{"compound": "homogeneous gas reaction in which RuF5 and SiH(CH3)3 swap ligands to yield RuHF4 and SiF(CH3)3", "method": "PBE0-D3(BJ)//ωB97X-D3(BJ)", "remark": "not checked against measurements", "enthalpy of activation at 298 K relative to the separated reactants on the quartet path [kJ/mol]": -96.8}
{"compound": "protonolysis reaction BBr2OCH3(g) + CH3OH(g) → BBr(OCH3)2(g) + HBr(g)", "method": "ωB97M-V//ωB97X-D3(BJ)", "remark": "this method missed its lab check on activation energies", "singlet TS enthalpy relative to isolated reactants (T = 298 K) [kJ/mol]": 0.2}
{"compound": "protonolysis reaction NbF2I3(g) + HI(g) → NbFI4(g) + HF(g)", "method": "CCSD(T)//ωB97X-D3(BJ)", "remark": "the same calculation in ωB97M-V missed its lab check on activation energies; its basis overbinds saddles with such heavy atoms, so the barrier is probably too low", "singlet TS enthalpy relative to isolated reactants (T = 298 K) [kJ/mol]": 46.9}
{"compound": "homogeneous gas reaction in which MoOCl3 and SiH2Cl2 swap ligands to yield MoH(O)Cl2 and SiHCl3", "method": "PW6B95-D3(BJ)//ωB97X-D3(BJ)", "remark": "not checked against measurements", "activation enthalpy ΔH‡ at 298 K for the doublet pathway from isolated reactants [kJ/mol]": 41.1}
{"compound": "gas-phase protolysis Ni(Me-amd)2 + N2H4 → Ni(Me-amd)(NH2NH) + HMe-amd", "system": "HMe-amd: N,N'-dimethylacetamidine, Me-amd: N,N'-dimethylacetamidinate", "method": "r2SCAN-D4//ωB97X-D3(BJ)", "remark": "the same calculation in ωB97M-V missed its lab check on activation energies; the saddle lies below the separated products", "singlet TS enthalpy relative to isolated reactants (T = 298 K) [kJ/mol]": -53.1}
{"compound": "gas-phase silylation Ni(tmeda)Cl2 + SiH4 → Ni(tmeda)(SiH3)Cl + HCl", "system": "tmeda: tetramethylethylenediamine", "method": "PBE0-D3(BJ)//ωB97X-D3(BJ)", "remark": "not checked against measurements; the saddle lies below the separated products", "H(TS) − H(separated reactants) at 298 K on the triplet (S = 1) surface [kJ/mol]": 129.6}
{"compound": "gas-phase oxidative addition Ir(hfac)(CO)2 + H2O → IrH(hfac)(OH)(CO)2", "system": "hfac: hexafluoroacetylacetonate", "method": "ωB97M-V//ωB97X-D3(BJ)", "remark": "this method missed its lab check on activation energies", "singlet TS enthalpy relative to isolated reactants (T = 298 K) [kJ/mol]": 156.2}
{"compound": "gas-phase ligand exchange MoHCp(CO)3 + Zn(C2H5)2 → Mo(C2H5)Cp(CO)3 + ZnH(C2H5)", "method": "PW6B95-D3(BJ)//ωB97X-D3(BJ)", "remark": "not checked against measurements; a lower saddle may exist", "singlet TS enthalpy relative to isolated reactants (T = 298 K) [kJ/mol]": 171.2}